DFT results

* monoclinic ordered Hf$_{0.5}$Ti$_{0.5}$Ge$_{0.5}$Si$_{1.5}$ (C2), shear strain of +1.5% between the [001] and [010] directions: LDA near-Fermi-level density of states (DOS, window half-width ≈ 0.2 eV) 0.339 states/eV per atom, strain energy E$_s$ 0.806 meV/atom, σ$_{shear}$ 1.161 GPa
* orthorhombic ordered Hf$_{0.5}$Zr$_{0.25}$Ti$_{0.25}$O$_2$ (Pmm2), at 4.5 GPa: r2SCAN hole effective mass m$_h$* harmonically averaged over directions 1.583 mₑ
* hcp Ta (P6$_3$/mmc): PBE near-Fermi-level density of states (DOS, window half-width ≈ 0.2 eV) 1.326 states/eV per atom
* cubic Ru$_3$NiSi$_8$ (Pm-3m): PBEsol formation enthalpy -0.38 eV/atom
* rhombohedral Sc$_2$Zn$_3$O$_6$ (R3m): r2SCAN (remark: doubtful: it includes the strain energy of another functional's geometry) formation enthalpy -2.59 eV/atom
* orthorhombic NbBiSr$_2$O$_6$ (Amm2): r²SCAN+rVV10 average volume per atom 22.4 Å3/atom
* RuPtNi2Si4 (Pm), +1.5% uniaxial strain along [100]: PET-MAD-S 1.6 (machine-learned potential) strain energy E$_s$ 0.753 meV/atom, uniaxial tensile stress (negative in compression) 1.173 GPa
* tetragonal AlNi$_2$Nb$_8$Si (P422): PET-OMat-S (machine-learned potential) bulk elastic modulus 176 GPa
* tetragonal Hg$_3$Mn (P4/mmm): vdW-DF2 (remark: doubtful: it includes the strain energy of another functional's geometry) formation enthalpy 0.39 eV/atom
* tetragonal Cu$_3$Ni$_3$Sb$_2$ (P-4m2): PBEsol formation enthalpy -0.02 eV/atom
* orthorhombic NbVTaCN$_2$ (Amm2), biaxially strained by -3% in the (010) plane: PBEsol calculated band gap 0.00 eV
* monoclinic ordered Sc$_{0.4}$In$_{0.2}$Al$_{0.4}$N (C2/m): PBE electron band mass 0.54 mₑ